Calculated properties

At the r2SCAN level, Cu2SiO3 (P212121) shows a density of 5.19 g/cm³, an energy above competing phases of 167 meV/atom and a cohesive energy of 5.08 eV/atom.
At the r2SCAN+U (on a learned potential's structures, which DFT didn't relax again where its forces were small, with any size correction from that potential's own relaxations) level, orthoferrite SmFeO3 (Pnma) (remark: here with no correction for the supercell's size) shows a migration barrier for O by vacancies along the easiest path of 0.62 eV.
At the HSE06 level, V2O3(SeO4)2 (C2/c) (remark: without LO-TO splitting) shows a highest zone-center phonon frequency of 1156 cm-1.
According to the study of a defect (r2SCAN, against HSE06's band edges), an indium-for-aluminum substitution in ordered Ga0.875Al0.125P (F-43m) has a defect's formation energy in mid-gap, under the growth that favours it of 0.22 eV and a defect's formation energy in mid-gap on its cheapest site, under the growth that favours it of 0.22 eV.
According to r2SCAN, Sc5Ru (C2/m) has a formation energy of -0.22 eV/atom.
According to r2SCAN+rVV10, ordered Ge0.25Si0.75Te (Pm-3m) has an elongation of the equilibrium shape of 1, a flatness of the equilibrium shape of 1, a mean surface energy of the equilibrium shape of 0.376 J/m², a formation energy of a 5 nm particle of 0.264 eV per atom and a sphericity of the equilibrium shape of 0.95.
According to r2SCAN0, Dy2MgTiO6 (P21/c) (remark: 4f levels left out) has a calculated band gap of 6.18 eV.
According to r2SCAN, Ni3Ir (Pnma) has a density of 13.09 g/cm³, an energy above competing phases of 15 meV/atom, a cohesive energy of 5.27 eV/atom and a states at Fermi level of 0.96 per eV per atom.